InLa6Pb2 (P-62m) by PBEsol → V/N 32.6 Å^3/atom
GeSc, thin (001)-oriented layer, slab thickness of about 10 Å by r2SCAN → calculated band gap 0.00 eV
Pb4Se4SnTe(010) (Cm), 6.5 Å thick layer by r2SCAN → surface energy γ 0.43 J/m2
rhombohedral FHoO(10-11), 9.7 Å thick layer by PBEsol → surface energy γ 1.34 J/m2
GeSbTa(100) (P4/nmm), 9.3 Å thick layer by HSE06 → calculated band gap 0.00 eV
Hf4Se7Te (P3m1), neutral Te self-interstitial, periodic cell with 36 atoms by HSE06+D3(BJ) → density of states N(E) averaged over approximately EF ± 0.4 eV 0.069 states/eV per atom
alpha-TeO2 (P41212), (101) surface, 4.1 Å film by HISS → calculated band gap 3.68 eV [experiment: bulk TeO2 (α, P41212): optical gap = 3.75 eV]
CsSb2TlZn2(11-20) (P-3m1), 6.8 Å thick layer by r2SCAN → ionization energy 3.66 eV
Cl3RbSr(001) (Pnma), 7.6 Å thick layer by PBEsol → calculated band gap 4.64 eV
KNaPdS2 (Cmc21), neutral vacant Na site, periodic cell with 50 atoms by AK13 (remark: doubtful) → net spin magnetic moment per cell 0.399 μB, max. atomic spin moment ms 0.076 μB
BHf (Cmcm) by PBEsol → V/N 12.7 Å^3/atom
Ca2O8Ru3(110) (C2/m), 9.9 Å thick layer by HSE06 (remark: doubtful) → calculated band gap 1.31 eV